{"formula": "SiH3SiH2 adsorbed on Si-terminated NiSi2(111) precovered with 9.5 Cl per nm²", "case": "1.15 nm² cell", "xc": "rev-vdW-DF2", "remark": "the surface itself rearranges; the layer rearranges into a higher form than its reference, and a lower one may exist", "net Bader charge on the adsorbate [e]": 0.24, "work function change on adsorption [eV]": -0.22, "highest harmonic wavenumber of the adsorbate [cm-1]": 2212}
{"formula": "monoclinic zirconium(IV) oxide", "sg": "P2_1/c, #14", "case": "gallium–carbon defect pair (GaZr–CO), in its lowest form at each charge", "xc": "HSE06", "remark": "not checked against measurements", "lowest principal value of the elastic dipole (positive if it expands the crystal) (charge -3, Fermi level at the valence band top) [eV]": 0.4, "middle principal value of the elastic dipole (positive if it expands the crystal) (charge -3, Fermi level at the valence band top) [eV]": 5.8, "highest principal value of the elastic dipole (positive if it expands the crystal) (charge -3, Fermi level at the valence band top) [eV]": 21.6}
{"formula": "gas-phase dissociation Zr(OMe)4(PH3) → Zr(OMe)4 + PH3", "xc": "PBE0-D3(BJ)//ωB97X-D3(BJ)", "remark": "not checked against measurements", "bond dissociation energy at 0 K [eV]": 0.11}
{"formula": "diamond (carbon)", "case": "substitutional palladium dopant (PdC), charge -1, spin 3/2, about Td symmetry, nucleus: Pd with 12 C at 1.87 to 2.58 Å, part of the defect and with the most spin", "xc": "r2SCAN on HSE06 geometries", "net spin on the atom (in its Voronoi cell) [electrons]": 0.821}
{"formula": "diamond cubic elemental silicon", "sg": "Fd-3m, #227", "case": "substitutional selenium dopant (SeSi), neutral, 1e20 defects/cm³", "xc": "PBEsol (partly with r2SCAN force constants) + T-matrix and Boltzmann transport", "remark": "the same calculation in r2SCAN missed its lab check; rough, as its electronic state depends on the k-points; the force constants are rough; sensitive to a small gap between the defect's levels", "lattice thermal conductivity at 300 K (free paths limited by boundaries to 20 nm) [W/(m K)]": 11.1, "lattice thermal conductivity at 300 K (free paths limited by boundaries to 100 nm) [W/(m K)]": 18.7, "lattice thermal conductivity at 300 K (free paths limited by boundaries to 1000 nm) [W/(m K)]": 28.1}
{"formula": "gaseous AuCl(NH3)", "case": "name: amminechlorogold", "xc": "PBE0-D3(BJ)//ωB97X-D3(BJ)", "remark": "not checked against measurements; this method's vertical and adiabatic electronic energies are in an impossible order, so at least one is poor", "vertical electron affinity [eV]": 0.46, "adiabatic electron affinity (the anion is in loosely held pieces) [eV]": 0.42}
{"formula": "amorphous Hf2Si2O5N2", "case": "reaction Hf-O + H2 → Hf-H + H-O of one molecule with one Hf-O bond, at one 1.96 Å bond picked for a low transition state, with the attacked Hf bonded to 4 O and 2 N, and the leaving O to 1 Si and 1 Hf at an angle of 131° to the bond", "xc": "transition-state theory on r2SCAN+rVV10", "remark": "not checked against measurements; a learned potential made the glass; the attacked bond doesn't fully break; no tunnelling or back reaction", "log10 of the prefactor in s⁻¹ (including the zero-point term, 25 °C)": 13.4, "log10 of the prefactor in s⁻¹ (including the zero-point term, 400 °C)": 12.9, "log10 of the prefactor in s⁻¹ (including the zero-point term, 900 °C)": 12.7}
{"formula": "4H-carborundum", "case": "chlorine–boron defect pair (ClC–BC), 4H polytype, charge -1, C1 symmetry", "xc": "PBEsol at r2SCAN's lattice", "mean distance from B to 4 Si neighbours (for the defect's B) [Å]": 1.898}
{"formula": "amorphous oxide with a metal composition of In:Ga:Zn = 2:1:2", "case": "Ga atom (neighbours O at 1.89, 1.92, 1.92 and 1.98 Å; H at 1.75 Å; nearest metal Ga at 2.98 Å; 1.75 Å from the defect) at interstitial H (charge -1; as H on metal; nearest metals Ga at 1.7 Å, In at 1.8 Å, Zn at 3.0 Å, In at 3.0 Å and Zn at 3.1 Å)", "xc": "r2SCAN ΔSCF", "remark": "not checked against measurements; a learned potential made the glass; usually not the lowest form at this charge; includes a lasting rearrangement of the glass; without the cell's charged background, about 0.2 eV higher per unit of positive charge", "core-level Ga 2p binding-energy shift (relative to its element's mean in the defect-free film) [eV]": 0.00}
{"formula": "titanium trialuminide (Al3Ti)", "sg": "I4/mmm, #139", "case": "unsupported 1.83-nm-thick nanosheet with (112) faces, made, D022 structure, 8 atomic layers", "xc": "r2SCAN", "remark": "not checked against measurements; magnetic here, unlike the bulk, perhaps spuriously", "excess energy over the bulk crystal (0 K) [eV/atom]": 0.173, "excess energy per nominal surface area (0 K) [J/m²]": 1.62}
{"formula": "amorphous In-Ga oxide (In:Ga = 1:5)", "case": "O atom (bonded to 3 Ga; 3.64 Å from the defect) at interstitial H (charge -1; as a hydroxyl; nearest metals Ga at 2.5 Å, Ga at 2.5 Å, Ga at 2.6 Å, Ga at 2.6 Å and Ga at 3.0 Å)", "xc": "r2SCAN", "remark": "not checked against measurements; a learned potential made the glass; metals trap two of the electrons, and in HSE06 such forms are almost never as stable as charge +1; without the cell's charged background, about 0.2 eV higher per unit of positive charge; with the core hole its sign may differ", "initial-state O 1s binding-energy shift (relative to its element's mean in the defect-free film) [eV]": -0.27, "initial-state O 1s binding-energy shift (relative to the same atom without the defect) [eV]": 0.01}
{"formula": "Al3Hf", "sg": "I4/mmm", "case": "free-standing 0.81 nm thick (101) film, D022 structure, 9 atomic layers, both faces Al-terminated and cut 0.90 Å above the next Al layer, 300 K, current along [010]", "xc": "RPBE on rescaled r2SCAN geometries", "remark": "not checked against measurements; partly reconstructed from the ideal cut", "ballistic conductance per width [G₀/nm]": 3.41, "ballistic conductance per cross-sectional area [×10¹⁵ S/m²]": 0.323, "ratio to the bulk's ballistic conductance per area": 0.633, "ratio to the bulk's conductivity (at the same constant relaxation time)": 0.549}
{"formula": "wurtzite aluminium nitride", "sg": "P6_3mc, #186", "case": "silicon–germanium defect pair (SiAl–GeAl), charge -1, spin 1/2, about Cs symmetry, nucleus: N with 3 Al at 1.83 to 1.87 Å and 1 Ge at 2.03 Å, 2.03 Å from the atom with the most spin, mean of 2 alike", "xc": "HSE06", "remark": "this charge is never the stable one", "net p spin on the atom (in its PAW sphere) [electrons]": 0.018}
{"formula": "gaseous RhOCl(PF3)2", "xc": "PBE0-D3(BJ)//ωB97X-D3(BJ)", "remark": "the singlet is spin-contaminated, so the true gap may be twice this; a species has a lower, rearranged form", "energy of the singlet relative to the triplet [kJ/mol]": 28.0}
{"formula": "a shorted capacitor of tetragonal (P4mm) BaTiO3 (001) between Al(001) electrodes", "case": "16 cation planes thick, ending in TiO2 below and BaO above, fcc Al strained to fit the film, started as one domain, polarized toward the top interface, polarity named as it started", "xc": "TASK on r2SCAN+rVV10 geometries", "remark": "not checked against measurements; the film split into two opposed domains, so its polarization and field are only means; an electrode reconstructed; carriers spilled into the film in r2SCAN+rVV10, so barriers and fields reflect a pinned band edge, not the interface; rough, as the potential in the film isn't linear", "out-of-plane electric field in the film (negative if it opposes the polarization) [MV/cm]": -1.3}
{"formula": "water-induced Si–O bond scission in aqueous Si(OH)2F-OSiH3 (a molecular model of SiO2)", "case": "1 further explicit water, in pure water, associative path", "xc": "ωB97M-V/SMD//B3LYP-D4", "remark": "this method missed its lab check; a structure keeps a stray imaginary mode", "Gibbs energy of the second intermediate relative to the separated reactants (adduct, 25 °C) [kJ/mol]": 52.7}
{"formula": "amorphous Si3N4 surface bearing 4.3 fluorine atoms and 4.3 NH groups per square nanometer", "case": "etch step (*N)SiF3 + CF4(g) → *N(CF3) + SiF4(g) (CF4 breaking the last Si-N back bond; once the site has reacted with 2 HF), at the Si that starts bonded to F at 1.57, F at 1.58, F at 1.58 and N at 1.67 Å, whose 1.67 Å bond breaks, 1.16 nm² cell", "xc": "transition-state theory on HSE06-D3(BJ)//r2SCAN+rVV10", "remark": "r2SCAN+rVV10 missed its lab check on barriers; a structure isn't fully relaxed; its edge-sharing tetrahedra may be unusually reactive; its electronic state is in doubt; one patch of a glass that a learned potential made; one site of one small amorphous model; the surface is metastable, as it has a lower form", "log10 of the rate of crossing the barrier in s⁻¹ (from the gas at 1 Torr, per free site, 25 °C)": -62.7, "log10 of the rate of crossing the barrier in s⁻¹ (from the gas at 1 Torr, per free site, 250 °C)": -35.0, "log10 of the rate of crossing the barrier in s⁻¹ (from the gas at 1 Torr, per free site, 600 °C)": -20.1, "log10 of the rate constant of crossing the barrier in s⁻¹ (from the adsorbed state, 25 °C)": -56.6, "log10 of the rate constant of crossing the barrier in s⁻¹ (from the adsorbed state, 250 °C)": -27.5, "log10 of the rate constant of crossing the barrier in s⁻¹ (from the adsorbed state, 600 °C)": -12.0}
{"formula": "freestanding Hf0.5Zr0.5O2 membrane with (001) faces and 6 cation layers, derived from the monoclinic P21/c polymorph", "case": "Hf and Zr in alternate planes, 2×1 cell, bare, doped with 2 N for O and 1 O vacancy per 53 Å² cell, dopants in the middle layers", "xc": "r2SCAN on r2SCAN+rVV10 geometries", "remark": "not checked against measurements; the doped film is only metastable", "solution energy (taking up NH3 and giving off H2O) [eV per N]": 3.222}
{"formula": "hydrolysis of Si(CH2Cl)(CH3)2-OSiH3 at the Si-O bond by H2O with H3PO4 as helper, in water (cluster model of a silylated oxide or low-k film)", "case": "3 further explicit waters, etchant at 1 mol/L, direct path with no adduct", "xc": "B3LYP-D4/C-PCM", "remark": "this method missed its lab check", "Gibbs energy rise at 25 °C (between the two points that set ωB97M-V's barrier) [kJ/mol]": 108.4}
{"formula": "fully strained Al0.25Ga0.75N on (0001) GaN", "case": "Ga atom (bonded to 3 N at 1.94 Å; 2.0 Å from the defect's centre; 3.5 Å into the Al0.25Ga0.75N from the interface at the N face (000-1) of GaN) at an N vacancy (charge +1; 4.1 Å into the Al0.25Ga0.75N from the interface at the N face (000-1) of GaN) in a stack", "xc": "HSE06 ΔSCF", "remark": "atoms' shifts narrowly missed their lab check; one small model of the interface; the alloy is an ordered stand-in; includes this model's interface dipole", "core-level Ga 2p binding-energy shift (relative to the mean line inside the GaN without the defect) [eV]": 0.64}
{"formula": "elementary step Ru(dmpd)2* → Ru(CH3C(CH)CHC(CH2)CH3)(dmpd)* + H* on NH-precovered Ru(10-15) (5.9 NH/nm²)", "case": "1.69 nm² cell, dmpd: 2,4-dimethylpentadienyl", "xc": "optB88-vdW//rev-vdW-DF2", "remark": "the same calculation in rev-vdW-DF2 missed its lab check on clean surfaces' barriers; the layer rearranges into a higher form than its reference, and a lower one may exist; the search may have missed a lower arrangement of the layer; it binds differently on the clean surface", "energy of the transition state less that on the clean surface, both relative to the gas [eV]": 3.04}
{"formula": "Se-site-doped 2H-WSe2 (P63/mmc) with an atomic ratio S/(Se + S) of 1% (3.2×10²⁰ cm⁻³)", "case": "bulk layered crystal, periodic array of neutral dopants, at the undoped r2SCAN+rVV10 lattice, no spin-orbit coupling", "xc": "LAK on r2SCAN+rVV10 geometries", "remark": "not checked against measurements", "energy of the conduction valley at 0.25 of the way from K to H relative to the band edge (undoped host) [eV]": 0.260, "change on doping in the energy of the conduction valley at 0.25 of the way from K to H relative to the band edge [eV]": -0.006, "depth of the valence valley at K below the valence band edge (undoped host) [eV]": 0.223, "change on doping in the depth of the valence valley at K below the valence band edge [eV]": 0.007}
{"formula": "chlorine interstitial close to the SiO2/Si3N4 interface", "case": "2.5 Å into the amorphous SiO2 from interface 2, bonded to 1 N at charge +1, bonded to 1 Si at charge -1", "xc": "TASK", "remark": "one site in one model; the same calculation in HSE06 missed its lab check", "transition level above valence band of amorphous Si3N4 (0/-1) [eV]": 0.61}
{"formula": "Ir growth on Ir(100) by thermal ALD, half-cycle A: Ir(CH2CHCH2)(CO)3, half-cycle B: CH3OH", "case": "doses: 10 Pa for 2 s then 100 Pa for 10 s, with 5 s purges", "xc": "a mean-field microkinetic model on RPBE//rev-vdW-DF2 (worse than guessing on published processes)", "remark": "this model missed its lab check; the precursor already loosens a ligand as it lands; the model has no sink for the precursor's carbon, so any that stays limits growth; no growth of Ir, with solid C favoured; that may be false, as this functional puts deposition too far uphill", "net Ir growth per cycle (100 °C) [atoms/nm²]": 0.00, "net Ir growth per cycle (200 °C) [atoms/nm²]": 0.0065, "net Ir growth per cycle (300 °C) [atoms/nm²]": 0.00, "net Ir growth per cycle (400 °C) [atoms/nm²]": 0.00}
{"formula": "interstitial H in amorphous In-Ga-Zn oxide (In:Ga:Zn = 1:3:6)", "case": "mean over 7 sites with 1 Ga + 1 Zn around the hydroxyl's O", "xc": "HSE06", "remark": "a learned potential made the glass; not checked against measurements", "lowest single-hop barrier (charge +1, the proton moves to another O) [eV]": 0.84}
{"formula": "wet-etch step in which H2O2 cleaves the Al-N bond of Al(NH2)2(NH3)-NHAl(NH2)2(NH3), a cluster representing AlN, in water without breaking its own O-O bond", "case": "3 further explicit waters, etchant at 1 mol/L, a path on which the metal first binds the new group", "xc": "ωB97M-V/C-PCM//B3LYP-D4", "remark": "this method missed its lab check; the change with temperature is unreliable; the metal has fewer neighbors than in many solids, so may react far more easily than its film; the metal may hold too few waters; ωB97M-V's barriers on metals are below measured ones; forms with a further bridge, which can be much lower, were left out", "log10 of the Eyring rate per bond in s⁻¹ (80 °C, 1 mol/L of etchant)": 6.7}
{"formula": "amorphous oxide with a metal composition of In:Ga:Zn = 2:1:3", "case": "Zn atom (bonded to 4 O; 3.61 Å from the defect) at interstitial H (charge -1; as a hydroxyl; nearest metals Zn at 2.6 Å, Zn at 2.6 Å, In at 2.6 Å, In at 2.8 Å and In at 2.8 Å)", "xc": "r2SCAN", "remark": "not checked against measurements; a learned potential made the glass; it may ionize in a larger cell; metals trap two of the electrons, and in HSE06 such forms are almost never as stable as charge +1; includes a lasting rearrangement of the glass; without the cell's charged background, about 0.2 eV higher per unit of positive charge; with the core hole its sign may differ", "initial-state Zn 1s binding-energy shift (relative to its element's mean in the defect-free film) [eV]": -0.08, "initial-state Zn 1s binding-energy shift (relative to the same atom without the defect) [eV]": 0.20}
{"formula": "first transition state for Sn–O bond cleavage in Sn(OH)3-OSn(OH)3 (SnO2 cluster model) by H3PO4 in water", "case": "no further explicit waters, etchant at 1 mol/L, a path on which the metal first binds the new group; at this point: Sn-O forms and H transfer", "xc": "ωB97M-V/SMD//B3LYP-D4", "Sn-O Wiberg bond order (bond to the leaving group)": 0.68, "intrinsic atomic orbital charge on the central Sn [e]": 2.00, "intrinsic atomic orbital charge on the leaving O [e]": -1.01, "Sn-O Wiberg bond order (forming bond)": 0.25}
{"formula": "monoclinic hafnium(IV) oxide", "sg": "P2_1/c, #14", "case": "vacancy–barium defect pair (VO–BaHf), on the O site with 3 Hf neighbours at a mean 2.08 Å, net spin 0 μB at charge +2 and 1 μB at charge +1", "xc": "HSE06", "remark": "one charge is never the lowest (negative U); one vibration describes it poorly; the host also self-traps holes; from an extrapolated curve; such barriers missed their lab check, and real ones can be far lower", "Marcus capture barrier (hole capture at charge +1) [eV]": 0.40}
{"formula": "amorphous Ga-Zn oxide (Ga:Zn = 1:1)", "case": "Zn atom (with a share of the trapped electrons; neighbours O at 1.92, 1.96 and 2.11 Å; nearest metal Ga at 2.42 Å; 2.41 Å from the defect) at interstitial H (charge -1; as a hydroxyl; nearest metals Zn at 2.4 Å, Zn at 2.5 Å, Ga at 2.6 Å, Ga at 2.7 Å and Zn at 2.7 Å)", "xc": "r2SCAN", "remark": "not checked against measurements; a learned potential made the glass; metals trap two of the electrons; includes a lasting rearrangement of the glass; without the cell's charged background, about 0.2 eV higher per unit of positive charge; with the core hole its sign may differ", "initial-state Zn 1s binding-energy shift (relative to its element's mean in the defect-free film) [eV]": 0.26, "initial-state Zn 1s binding-energy shift (relative to the same atom without the defect) [eV]": -0.08}
{"formula": "bare Ta(110)", "case": "In atom (in CH3In; bonded to C, and to 3 Ta of the surface) of reacted InMe3 (split into CH3In (on Ta) and 2 × CH3 (on Ta)), coverage 0.81 per nm²", "xc": "PBEsol ΔSCF on r2SCAN+rVV10 geometries", "remark": "not checked against measurements; other products may be lower", "core-level In 3d5/2 binding-energy shift (relative to In bonded to 3 C in gaseous InMe3, after adding the adsorbate-free surface's work function) [eV]": -1.84}
{"formula": "ordered Ga0.25Al0.75P", "sg": "P-43m, #215", "case": "gold-on-gallium substitution (AuGa), an ordered alloy", "xc": "DD-RSH-CAM", "highest stable charge [e]": 1, "lowest stable charge [e]": -2}